(Li, Y)-codoped w-ZnO with Li on 16.7% and Y on 16.7% of cation sites, stress-free, Zn32Li8Y8O48 SQS supercell, one configuration by HSE (remark: this method missed its lab check) => theoretical bandgap (counting any defect levels) 3.11 eV
reaction Ir(CH2CHCHCH2)Cp(g) + 3 CH3OH(g) → Ir(s) + 9/2 C2H2(g) + 3 CO(g) + 7 H2(g) by CCSD(T) with measured sublimation enthalpies => heat of reaction at 298 K (ΔH) 10.95 eV
reaction Ru(CH2CHCHCH2)(PhEt)* → Ru(PhEt)* + CH2CHCHCH2* on Ru(10-11), PhEt: ethylbenzene by r2SCAN+rVV10//rev-vdW-DF2 (remark: the same calculation in rev-vdW-DF2 missed its lab check; the barrier may be far too high, as the path may not begin at the reactant's lowest pose; the saddle is mainly another motion than the bond's breaking) => Ea from the adsorbed reactant 0.59 eV, transition-state energy referenced to the vapour-phase reactant -5.10 eV
gaseous 1,2,4-triazole, N atom (bonded to C and N), isolated molecule by RPBE ΔSCF on r2SCAN+rVV10 geometries => N 1s XPS binding energy on the vacuum scale with single-line experimental calibration 405.70 eV, N 1s binding energy shift relative to N bonded to 3 H in gas-phase NH3 0.18 eV
BaTiO3 (perovskite, 8 f.u. cell, 3 Sn in place of Ti), one fully relaxed SQS supercell, Cm symmetry, apc ≤ bpc ≤ cpc by LDA (remark: the same calculation in PBEsol on the r2SCAN+rVV10 structure missed its lab check) => high-frequency dielectric constant along a 5.38, high-frequency dielectric constant along b 5.37, optical-frequency dielectric constant for E ∥ c 5.37
isolated Mg⁰–Y⁰ atom pair, most stable electronic state found, E = 0 for the dissociated atoms by scalar-relativistic ωB97M-V (remark: not checked against measurements) => interaction energy at a separation of 3 Å 0.105 eV
wurtzite-type GaN with gadolinium substituted on 8.33% of the cation sites, (0001) film, εxx = εyy = -3%, single SQS cell (Ga44Gd4N48), single ferroelectric domain by GGA-PBEsol (remark: not checked against measurements) => piezoelectric constant e33 0.48 C m⁻², piezoelectric constant e31 -0.68 C m⁻², piezoelectric constant e15 -0.48 C m⁻², effective e31 of a clamped film -0.83 C m⁻²
SnS-structured monolayer GeSe, at +4% biaxial strain, in a form with the polar displacement turned along the zigzag axis, on the polar form's lattice by r2SCAN+rVV10 (remark: not checked against measurements) => E_tot w.r.t. the polar form 660.46 meV per 4-atom cell
Hf in place of Ga at the 180° domain wall on (21-30) in wurtzite GaN, an IDB* with a kink every 2½ cells, whose step moves those kinks, charge +1, one defect per 87 Å² of wall by r2SCAN+rVV10 (remark: not checked against measurements) => domain-wall motion barrier without the defect, for the same wall area 1.138 eV
bare Mo(110) slab, reaction [C6H5N]H* + MoCp2H2 → [C6H5N]MoH(C5H5)2* + H2 (MoCp2H2 = bis(cyclopentadienyl)dihydridomolybdenum) at a full inhibitor layer of aniline (bound by aniline → C6H6N* + ½ H2; 2.6 per nm²), at a gas pressure of 10 Pa, in a 1.54 nm² simulation cell by transition-state theory on optB88-vdW//r2SCAN+rVV10 (remark: not checked against measurements; from a constrained structure, not a true saddle; the final products' energy is unknown; with estimated vibrations) => log10 of the site-normalized net reaction rate in s⁻¹ at 150 °C, with competing channels neglected -28.5, log10 of the site-normalized net reaction rate in s⁻¹ at 250 °C, with competing channels neglected -23.4, log10 of the site-normalized net reaction rate in s⁻¹ at 350 °C, with competing channels neglected -19.8
Cl loss from SiCl2OC(CH3)(CHC(CH3)(O))* to form SiClOC(CH3)(CHC(CH3)(O))* + Cl* on PtSi(011) (Si-terminated, axis convention b < a < c) by harmonic transition-state theory on rev-vdW-DF2 (remark: this method missed its lab check on barriers; the barrier may be far too high, as the path may not begin at the reactant's lowest pose) => log₁₀ of the forward rate constant kf (s⁻¹) at 200 °C 8.4, log₁₀ of the forward rate constant kf (s⁻¹) at 300 °C 9.1, log₁₀ of the forward rate constant kf (s⁻¹) at 400 °C 9.6, lg(k_rev/s⁻¹) at 300 °C, site-normalised, unit coverages 5.9
hydrolysis of the Si–N bond in the silicon nitride cluster model Si(NHSiH3)(NH2)2-NHSiH3 by water in aqueous solution, associative reaction in pure water with 3 more waters included explicitly by r2SCAN-D4/SMD//B3LYP-D4 (remark: this method missed its lab check) => Gibbs free energy of the product complex relative to the separated reactants at 25 °C -41.1 kJ mol⁻¹
the gas-phase dissociation TiCl2Br⁺ → TiClBr⁺ + Cl by ωB97M-V//ωB97X-D3(BJ) (remark: not checked against measurements; unsure, as CCSD(T) disagrees) => D(0 K) 3.38 eV
cubic BAs (boron arsenide) [F-43m, no. 216], thallium on a boron site at a coherent twin boundary (CTB) on (111), rotational twin, 0 charge state, energy at its bulk site set to zero by r2SCAN (VASP) (remark: not checked against measurements) => E_site (hexagonal stacking, 1.1 Å from the fault midplane toward the anion face) -0.194 eV, E_seg (cubic stacking, 1.7 Å from the fault midplane toward the cation face) -0.119 eV, segregation energy E_seg (negative if favorable) in locally cubic stacking, 3.8 Å from the fault center on the anion-face side 0.044 eV, E_seg (cubic stacking, 4.5 Å from the fault midplane toward the cation face) 0.008 eV, segregation energy E_seg (negative if favorable) in locally cubic stacking, 6.6 Å from the fault center on the anion-face side 0.001 eV
CoHCl* dissociation to CoCl* + H* at the (0001) surface of cobalt by harmonic transition-state theory on rev-vdW-DF2 (remark: this method missed its lab check on barriers) => log₁₀ of the forward rate constant kf (s⁻¹) at 200 °C 11.4, log₁₀ of the forward rate constant kf (s⁻¹) at 300 °C 11.7, log₁₀ of the forward rate constant kf (s⁻¹) at 400 °C 11.9, lg(k_rev/s⁻¹) at 300 °C, site-normalised, unit coverages 11.3
In-Ga-Zn oxide (amorphous, 1:1:2 metal atomic ratio), O atom (bonded to 1 In, 1 Ga and 2 Zn; to 1 Ga and 3 Zn without the defect; 3.85 Å from the defect) at an O vacancy (charge +2; the missing O was bonded to 1 In, 1 Ga and 2 Zn; nearest metals Zn at 1.7 Å, In at 2.3 Å, Ga at 2.5 Å, Zn at 3.1 Å and Zn at 3.3 Å) by LAK on r2SCAN geometries (remark: such values missed their lab check; a learned potential made the glass; includes a lasting rearrangement of the glass) => ¹⁷O quadrupolar coupling constant C_Q -2.76 MHz
gas-phase DI channel e⁻ + MoBr2(CO)2 → 2e⁻ + MoBr(CO)2⁺ + Br by B2GP-PLYP-D3(BJ)//ωB97X-D3(BJ) (remark: not checked against measurements; a ground state's spin is unsure) => 0 K thermochemical threshold energy 11.34 eV
the gas-phase insertion MoCl5 + SiCl2 → Mo(SiCl3)Cl4 by ωB97X-D3(BJ) => Mo···Cl separation in the product after cleavage of this bond 4.01 Å, product Mayer bond order for the broken molybdenum–chlorine bond 0.03, product Mo-Si bond length (bond formed by the reaction) 2.50 Å, MBO of the newly formed Mo–Si bond in the product 0.90, product Si-Cl bond length (bond formed by the reaction) 2.02 Å, MBO of the newly formed Si–Cl bond in the product 1.27
homogeneous gas reaction IrCl3 + SiH3 → IrCl2 + SiH3Cl (abstraction route) by transition-state theory with Eckart tunneling on CCSD(T)//ωB97X-D3(BJ) (remark: not checked against measurements; in ωB97M-V at 300 °C it's limited by collisions, so only an upper bound; overstated, as the saddle lies below the reactants; strong spin-orbit coupling is left out; its basis overbinds saddles with such heavy atoms, so the barrier is probably too low) => log10 of the high-pressure-limit rate constant (cm³ molecule⁻¹ s⁻¹) at 100 °C -9.4, log10 of the high-pressure-limit rate constant (cm³ molecule⁻¹ s⁻¹) at 200 °C -9.3, log10 of the high-pressure-limit rate constant (cm³ molecule⁻¹ s⁻¹) at 300 °C -9.3, log10 of the high-pressure-limit rate constant (cm³ molecule⁻¹ s⁻¹) at 400 °C -9.3
F atom elimination from BiOF upon gas-phase electron capture to leave the BiO⁻ anion by r2SCAN-D4//ωB97X-D3(BJ) (remark: not checked against measurements) => 0 K thermochemical threshold energy 2.59 eV
α-quartz silica, point defect Cd_Si, μ_tot(q = +1) = 1 μB, μ_tot(q = 0) = 0 μB by HSE (remark: it has rearranged away from the named sites; the same atoms are lower as another defect) => donor level (+1/0) above Ev 1.38 eV, donor level (+1/0) below Ec 6.44 eV
fcc copper by PBEsol + Boltzmann transport => carrier mean free path of the electrons at 295 K, as the ρλ product over the electron-phonon resistivity 40.2 nm, current-weighted electron MFP at 295 K 41.4 nm
rhombohedral Pb2ZrTiO6 (PZT 50/50) [R3m, no. 160], point defect Cu_Pb, at the 3a Wyckoff position with 9 O nearest neighbours, average distance 2.77 Å by r2SCAN with HSE06 band edges (remark: less sure for a partly filled d or f shell; the host's gap is unsure; this method missed its lab check) => donor level (+1/0) above Ev 1.03 eV, donor level (+1/0) below Ec 2.85 eV
isolated V⁰–Tl⁰ atom pair, most stable electronic state found, E = 0 for the dissociated atoms by scalar-relativistic PBE0 (remark: not checked against measurements; lacks spin-orbit coupling, which matters here) => interaction energy at a separation of 1.6 Å 16.49 eV, interaction energy at a separation of 1.8 Å 6.863 eV, interaction energy at a separation of 2 Å 2.268 eV, interaction energy at a separation of 2.2 Å 0.164 eV, interaction energy at a separation of 2.4 Å -0.695 eV
gas-phase dissociative ionization e⁻ + AlCl3(NMe3) → AlCl3 + NMe3⁺ + 2 e⁻ by PBE0-D3(BJ)//ωB97X-D3(BJ) (remark: not checked against measurements) => 0 K thermochemical threshold energy 9.43 eV
the gas-phase dissociative ionization e⁻ + TaClBr4 → TaClBr3 + Br⁺ + 2 e⁻ by B2GP-PLYP-D3(BJ)//ωB97X-D3(BJ) (remark: not checked against measurements) => 0 K thermochemical threshold energy 14.73 eV
2H-tungsten diselenide, point defect Si_i by r2SCAN+rVV10 => Q_Bader(Si), q = +2 1.07 e, Q_Bader(Si), q = 0 1.17 e, Q_Bader(Si), q = -1 1.03 e, Q_Bader(Si), q = -2 1.20 e
O atom elimination from GaO2 upon gas-phase electron capture to leave the GaO⁻ anion by CCSD(T)//ωB97X-D3(BJ) (remark: not checked against measurements) => 0 K thermochemical threshold energy 0.43 eV
electron-induced breakup of a free Mo(NH3) molecule into atomic molybdenum, the NH3⁺ cation and 2 outgoing electrons by PBE0-D3(BJ)//ωB97X-D3(BJ) (remark: not checked against measurements; a ground state's spin is unsure) => 0 K thermochemical threshold energy 10.26 eV
otherwise H-passivated Ge(001)-(2×1) surface, loss peak (mostly the symmetric Ge-H stretch of GeH3 bonded to Ge) in the infrared difference spectrum (after less before, reacting groups only, field normal to the surface, 20 cm-1 line width) of the step GeH3* → GeH* + H2(g) (at the two atoms of one dimer (Ge-GeH3 and Ge-H)), cell area 2.6 nm² by r2SCAN+rVV10 (remark: not checked against measurements; this method's intensities are noisy on Si and Ge, and weak ones by twofold or more; the product may have lower forms) => decrease in IR intensity per cell (single-line equivalent, matched by peak height) 43 km/mol
a parallel bilayer of HfS2 in AbC BcA stacking, sites lettered from the bottom, anions in capitals by rev-vdW-DF2 with spin-orbit coupling (remark: not checked against measurements) => vacuum-aligned VBM at Γ (upper-side vacuum) -6.412 eV, share of the VBM partial charge density in layer 1 from the bottom 50 %, share of the VBM partial charge density in layer 2 from the bottom 50 %, CB edge position (M point) vs. top vacuum level -5.454 eV, wavefunction weight on layer 1 from the bottom at the conduction band edge Ec 50 %, wavefunction weight on layer 2 from the bottom at the conduction band edge Ec 50 %
Br loss from MoOBr3⁺ to give MoOBr2⁺ in the gas phase by ωB97M-V//ωB97X-D3(BJ) (remark: not checked against measurements) => D(0 K) 3.10 eV